DFT results

r²SCAN+rVV10 predicts that monoclinic Cu2KCs2Cl6 (C2/m) has a net moment of 0.09 μB per atom.

DFT (r2SCAN) gives rhombohedral Pa3CeK4N8 (R-3m) a net moment of 0.06 μB per atom.